| Formula | Case | Method | Remark | εa(0) | Static permittivity εb | Static relative permittivity along the c axis |
|---|---|---|---|---|---|---|
| Ruddlesden-Popper Ca3Zr2O7 | stress-free, space group Cmc21, the ideal Ruddlesden-Popper cell's axes a ≤ b, single domain at 0 K and fixed strain | r²SCAN+rVV10 with PBEsol's Born charges and ε∞ | not checked against measurements | 25.2 | 25.2 | 20.6 |
| DyAlO3 perovskite | Pnma cell relaxed at zero pressure then held fixed, pseudocubic frame with a ≤ b ≤ c, single-domain state at 0 K | r²SCAN+rVV10 with PBEsol's Born charges and ε∞ | - | 16.0 | 16.8 | 16.8 |